Simulation summary

r²SCAN+rVV10 on rescaled r²SCAN geometries predicts that interstitial carbon in RuSi [Pm-3m] (most stable site, C next to 2 Si and 4 Ru, C taken from diamond) (remark: not checked against measurements) has a solution energy (without zero-point energy) of 3.58 eV. PW6B95-D3(BJ)//ωB97X-D3(BJ) gives the gas-phase ligand exchange AlF3 + TiCl4 → AlClF2 + TiCl3F (remark: not checked against measurements) a reaction enthalpy at 298 K of 2.0 kJ/mol. r²SCAN+rVV10 gives Ce-doped monoclinic (P21/c) HfO2 with 6.25% of the cation sites substituted, the dopants filling adjacent cation planes in turn, normal to the polar phase's c axis (stress-free, Hf30Ce2O64 cell) a monoclinic angle of 99.1 degrees and a volume per cation site of 34.76 Å³. r²SCAN+rVV10 predicts that OsCp2 adsorbed on hydroxylated α-Al2O3(0001), with 15.3 bridging OH per nm² (coverage 0.73 per nm², intact) has a shortest nonbonded distance from adsorbate Os to surface H of 3.01 Å and a largest change in Os-C bond length on adsorption of 0.017 Å. PBE0-D3(BJ) gives the gas-phase reaction Al(N(CH3)2)2I → AlH(N(CH3)2)I + CH3NCH2 a magnitude of the transition state's imaginary frequency of 542 cm-1, a C-H distance in the transition state (breaking bond) of 1.826 Å, a Al-N distance in the transition state (breaking bond) of 1.951 Å and a Al-H distance in the transition state (forming bond) of 1.69 Å. r²SCAN+rVV10//rev-vdW-DF2 gives the reaction Ni(CH2CHCH2)(Cp)* → Ni(CH2CHCH)(Cp)* + H* on Ni/Si-terminated NiSi(111) precovered with 2.6 Si per nm² (1.16 nm² cell) (remark: the same calculation in rev-vdW-DF2 missed its lab check on clean surfaces' barriers) an activation barrier from the adsorbed reactant of 1.06 eV and an energy of the transition state relative to the gas-phase reactant of -0.82 eV. DFT (r2SCAN) predicts that an Al atom (bonded to 3 O at 1.76 to 1.81 Å and 1 N at 1.87 Å; bonded to the added N; 3.1 Å into the amorphous Al2O3 from the electrode's outer plane) at interstitial N (1.3 Å outside the electrode's outer plane) in a stack of Mo(110)–amorphous Al2O3–Mo(110) junction with O added at an areal density of 6.2 nm⁻² (remark: one small model of the interface; the stack has a lower, rebuilt form; includes a wider rearrangement of the stack) has a Bader charge of Al (ground state) of 2.56 e and a gain of electrons on the atom with a core hole (in the bands within about 1 eV of the Fermi level) of 0.02. rev-vdW-DF2 predicts that the formation of Ta(NH)* and (CH3)3CNH2* from Ta((CH3)3CNH2)(NH)* on the N-terminated (10-11) facet of ε-phase TaN (remark: this method missed its lab check; the barrier may be far too high, as the path may not begin at the reactant's lowest pose) has an activation barrier from the adsorbed reactant of 1.40 eV. DFT (r2SCAN) predicts that a freestanding 0.43-nm-thick (001)-oriented thin film of TiSi2 [Fddd] (with a the shortest axis and c the longest, 2 atomic layers) has a relaxed interlayer spacing (layers 1 and 2 from the top) of 2.065 Å. HSE06 (relaxed in HSE06) gives the O-site F dopant in a-In2O3 (at an O site originally bonded to In at 2.12 Å, In at 2.13 Å, In at 2.26 Å, In at 2.36 Å) (remark: a learned potential made the glass; not checked against measurements; one site in one model) a transition level below conduction band (+1/-1) of -1.82 eV. scalar-relativistic PBE0 predicts that an isolated neutral Ne–Cs atom pair (lowest electronic state found, relative to the separate atoms) (remark: not checked against measurements) has an interaction energy (2 Å apart) of 2.786 eV, an interaction energy (2.2 Å apart) of 1.352 eV, an interaction energy (2.4 Å apart) of 0.651 eV, an interaction energy (2.6 Å apart) of 0.317 eV, an interaction energy (2.8 Å apart) of 0.160 eV and an interaction energy (3 Å apart) of 0.085 eV. r²SCAN on r²SCAN+rVV10 geometries gives reacted AlCl3 (split into AlCl2 (on Ru) and Cl (on Al and Ru)) on bare RuAl(110) (coverage 1.00 per nm²) (remark: other products may be lower) a work function with the adsorbate of 5.37 eV. DFT (LDA) gives gallium-doped Hf0.75Zr0.25O2 in the polar Pca2_1 phase, Ga on 6.25% of cation sites with compensating V_O on 1.56% of O sites (stress-free, one quasi-random Hf23Zr7Ga2O63 cell) (remark: not checked against measurements) a calculated band gap (counting any defect levels) of 3.62 eV. ωB97M-V//ωB97X-D3(BJ) gives the dissociation of PBr2⁻ into PBr and Br⁻ in the gas phase (remark: not checked against measurements) a dissociation energy at 0 K of 1.28 eV. ωB97M-V/C-PCM//B3LYP-D4 predicts that the aqueous cleavage of the Si-Cl bond of Si(OSiH3)3-Cl (a cluster model of SiO2 with leftover Cl) by water (helped by HF) (3 further explicit waters, etchant at 1 mol/L, associative path) (remark: this method missed its lab check) has a Gibbs energy barrier at 25 °C (largest rise from the reactants or any minimum reached first) of 58.8 kJ/mol and a log10 of the Eyring rate per bond in s⁻¹ (25 °C, 1 mol/L of etchant) of 2.5. LAK on r²SCAN geometries predicts that a Zn atom (neighbours O at 1.87 and 1.91 Å; nearest metal In at 2.91 Å; 1.84 Å from the defect) at an O vacancy holding one H (charge 0; as H on metal; the missing O was bonded to 1 In and 2 Zn; nearest metals Zn at 1.8 Å, In at 1.9 Å, Zn at 2.1 Å, Zn at 2.5 Å and Zn at 3.2 Å) in a-InGaZnO4 at a low density of 5.24 g/cm³ (remark: not checked against measurements; a learned potential made the glass; the isotropic part lacks core polarization; this form is never the stable one in HSE06) has an isotropic ⁶⁷Zn hyperfine coupling of 201 MHz, a principal ⁶⁷Zn hyperfine value (smallest in size) of 190 MHz, a principal ⁶⁷Zn hyperfine value (middle in size) of 195 MHz and a principal ⁶⁷Zn hyperfine value (largest in size) of 217 MHz.